Simulation summary

tetragonal Ni$_3$NbCa$_2$As$_4$ (P-4m2) | optPBE-vdW | electronic density of states near the Fermi level (within about 0.4 eV) 0.499 states/eV per atom
spinel VMg$_2$O$_4$ | LDA | electronic density of states near the Fermi level (within about 0.4 eV) 0.372 states/eV per atom | spin polarisation near the Fermi level 99.23 % | highest spin moment of any atom 0.920 Bohr magnetons
tetragonal NiRuY$_2$ (P4/mmm) | N12 | electronic density of states near the Fermi level (within about 0.4 eV) 0.478 states/eV per atom
orthorhombic MoNbTa$_2$S$_8$ (Pmm2) | optB88-vdW | electronic density of states near the Fermi level (within about 0.4 eV) 0.566 states/eV per atom
YNi2Al3 (P6/mmm), Si substituting for Al (site 1 of 2), 1 in 18 | HSE06 | electronic density of states near the Fermi level (within about 0.4 eV) 0.357 states/eV per atom
tetragonal GaNbZr (I4/mmm), substitutional Zn on the Ga site (ZnGa), 1 out of 10 | HSE06 | electronic density of states near the Fermi level (within about 0.4 eV) 0.649 states/eV per atom
monoclinic Y$_4$SbAsSe$_2$ (P2/m) | MVS | electronic density of states near the Fermi level (within about 0.4 eV) 0.322 states/eV per atom
Sr2Au3Ag (Cm), neutral Ag vacancy, 24-atom cell | HSE06 | electronic density of states near the Fermi level (within about 0.4 eV) 0.281 states/eV per atom
trigonal Bi$_2$ScBa$_3$O$_9$ (P-3m1), substitutional Ge on the Bi site (GeBi), 1 out of 4 | PBEsol | electronic density of states near the Fermi level (within about 0.4 eV) 0.080 states/eV per atom
rhombohedral Y$_8$C$_3$NSe$_4$ (R-3m) | r2SCAN | electronic density of states near the Fermi level (within about 0.4 eV) 0.167 states/eV per atom
triclinic Cu$_6$Pt$_3$Ni$_5$Co$_2$ (P1) | r2SCAN | electronic density of states near the Fermi level (within about 0.4 eV) 0.767 states/eV per atom | spin polarisation near the Fermi level -56.23 % | highest spin moment of any atom 2.074 Bohr magnetons
monoclinic HgRhMg$_5$ (C2/m) | PBEsol | electronic density of states near the Fermi level (within about 0.4 eV) 0.431 states/eV per atom
YPd8Ga4 (C2/m), In substituting for Ga, 1 in 8 | HSE06 | electronic density of states near the Fermi level (within about 0.4 eV) 0.330 states/eV per atom
orthorhombic ordered LaAs$_{0.8}$Sb$_{0.2}$ (Immm) | PBEsol (remark: doubtful: it relaxed to a cell whose proportions differ from the given one's by over 8%) | electronic density of states near the Fermi level (within about 0.4 eV) 0.206 states/eV per atom
monoclinic Ge$_5$Te$_6$ (C2/m) | rVV10 | electronic density of states near the Fermi level (within about 0.4 eV) 0.490 states/eV per atom
trigonal IrGe$_4$ (P3$_1$21), substitutional Ru on the Ir site (RuIr), 1 out of 6 | BLYP | electronic density of states near the Fermi level (within about 0.4 eV) 0.266 states/eV per atom
monoclinic CdZn$_3$Mn$_3$Sc$_2$ (Cm) | HSE06 (remark: doubtful: the cell isn't fully relaxed) | electronic density of states near the Fermi level (within about 0.4 eV) 0.420 states/eV per atom | mixing enthalpy with respect to Fmmm Sc$_2$Mn$_3$Zn$_4$ and Fmmm Sc$_2$Mn$_3$Cd$_4$ 176.9 meV atom⁻¹
tetragonal SnIn$_4$Ag$_3$Sr$_2$ (P-4m2), neutral Sn-on-In antisite (SnIn) (site 1 of 3), 30-site supercell | v2-sregTM | electronic density of states near the Fermi level (within about 0.4 eV) 0.396 states/eV per atom
hexagonal AlTi$_2$N (P6$_3$/mmc) | LDA | electronic density of states near the Fermi level (within about 0.4 eV) 0.455 states/eV per atom
monoclinic AuBa$_8$N$_2$ (C2/m), substitutional Sr on the Ba site (SrBa) (6-fold site), 6.25% Sr-doped | AM05 | electronic density of states near the Fermi level (within about 0.4 eV) 0.581 states/eV per atom
tetragonal CrMo$_2$W (P4mm), substitutional Re on the W site (ReW), 1 out of 8 | HSE12s | electronic density of states near the Fermi level (within about 0.4 eV) 0.401 states/eV per atom
tetragonal Ir$_4$MgSr$_2$Ge$_3$ (P-4m2), neutral Ge monovacancy (VGe) (5-fold site), 30-site supercell | PBEsol | electronic density of states near the Fermi level (within about 0.4 eV) 0.421 states/eV per atom
monoclinic InCuPd$_4$ (C2/m) | optB88-vdW | electronic density of states near the Fermi level (within about 0.4 eV) 0.516 states/eV per atom
A15 Nb3Al (Pm-3n), Mg substituting for Nb, 1 in 24 | BLYP | electronic density of states near the Fermi level (within about 0.4 eV) 1.075 states/eV per atom